We ran PET-OMAD-S (machine-learned potential) on Sr3MgSe4 [#221] (remark: doubtful: the cell and its end members may not have kept one structure) and found that its alloy formation enthalpy from the Fm-3m parent compounds MgSe and SrSe is 92.86 meV per atom.